## Hg2CdZnSeS3 (Cm)
r2SCAN+rVV10 results
formation energy: -0.52 eV per atom

## MgAl3NOF12 (Cm)
r2SCAN+rVV10 results
formation energy: -3.33 eV per atom

## MgTe7 (C2)
r²SCAN results
formation energy: -0.20 eV per atom

## tetragonal Be2Ir (I4/mmm)
r²SCAN results
formation energy: -0.57 eV per atom

## triclinic V2Co2O7 (P-1)
r2SCAN+U results
formation energy: -1.99 eV per atom

## orthorhombic GeB4O7 (Pmn2_1)
HSE results
formation energy: -2.24 eV per atom

## hexagonal Be3IrMn2 (P6_3/mmc)
r²SCAN results
formation energy: -0.38 eV per atom

## orthorhombic MoV5GeSi (Pmm2)
r²SCAN results
formation energy: -0.45 eV per atom

## monoclinic Zn2HgK2GeTe6 (C2/c)
r2SCAN+rVV10 results
formation energy: -0.57 eV per atom

## monoclinic TiGaMgN3 (Cc)
r²SCAN results
formation energy: -1.17 eV per atom

## orthorhombic ordered BeGe0.5Si0.5N2 (Pmn2_1)
HSE results
formation energy: -1.00 eV per atom

## orthorhombic Ga2MgSiAs4 (P222_1)
r2SCAN+rVV10 results
formation energy: -0.39 eV per atom